| Compound | Space group | Case | Functional | Remark | Result |
|---|---|---|---|---|---|
| Y5Zr3N8 | R-3m | tantalum on the zirconium site, 1 out of 6 | r2SCAN meta-GGA | - | lattice constant a 6.694 Å; lattice constant c 16.49 Å; mean distance from the doped site to its 6 nearest neighbours 2.239 Å; change in volume per atom -1.091 % |
| Cu3Zn | P63/mmc | Au substituting for Zn, 1 in 6 | r2SCAN meta-GGA | - | lattice constant a 5.160 Å; lattice constant c 4.213 Å; mean distance from the doped site to its 12 nearest neighbours 2.626 Å; change in volume per atom 1.739 % |
| NbAgGe2 | P4/nmm | - | r2SCAN meta-GGA | - | lattice constant a 3.753 Å; lattice constant c 9.532 Å; density 8.558 g/cm³; mean distance to the nearest neighbour 2.702 Å; mean distance from Nb to its 12 nearest neighbours 2.946 Å |
| Ge2Sb4Se3Te5 | R3m | Sn substituting for Sb (site 1 of 4), 25% Sn | rVV10 | - | lattice constant a 4.230 Å; lattice constant c 82.35 Å; mean distance from the doped site to its 6 nearest neighbours 3.154 Å; change in volume per atom -0.615 % |
| SnSi2 | P2/m | - | r2SCAN meta-GGA | - | lattice constant a 7.133 Å; lattice constant b 4.118 Å; lattice constant c 10.06 Å |
| SrPt2In2 | P2_1/m | - | r2SCAN meta-GGA | - | lattice constant a 4.877 Å; lattice constant b 4.606 Å; lattice constant c 10.46 Å; density 10.02 g/cm³; mean distance to the nearest neighbour 2.765 Å; β of the conventional cell 93.97 ° |
| ordered Mg0.2Zn0.8S0.8Se0.2 | Imm2 | - | HSE06 hybrid DFT | - | lattice constant a 3.907 Å; lattice constant b 3.908 Å; lattice constant c 27.66 Å; density 3.877 g/cm³; mean distance to the nearest neighbour 2.379 Å; shortest distance between two atoms 2.361 Å |
| In6GaP7 | Imm2 | - | r2SCAN meta-GGA | - | lattice constant a 4.128 Å; lattice constant b 28.94 Å; lattice constant c 5.841 Å |
| NaH3PNO3 | P6_3 | strontium on the sodium site, 1 out of 6 | r2SCAN meta-GGA | - | lattice constant a 5.799 Å; mean distance from the doped site to its 6 nearest neighbours 2.482 Å; change in volume per atom 6.853 % |
| rocksalt CrN | - | indium on the chromium site, 1 out of 16 | DFT (PBEsol) | not the ground state | lattice constant a 4.105 Å; mean distance from the doped site to its 6 nearest neighbours 2.160 Å; change in volume per atom 4.286 % |
| Sn5S6 | C2/m | - | HSE06 hybrid DFT | - | lattice constant a 7.581 Å; lattice constant b 11.28 Å; lattice constant c 7.092 Å; density 4.422 g/cm³; mean distance to the nearest neighbour 2.603 Å; β of the conventional cell 103.2 ° |
| Ag2GeS3 | Cmc2_1 | bismuth on the germanium site, 1 out of 6 | r2SCAN meta-GGA | - | lattice constant a 11.76 Å; lattice constant b 6.954 Å; lattice constant c 6.678 Å; mean distance from the doped site to its 4 nearest neighbours 2.649 Å; change in volume per atom 1.618 % |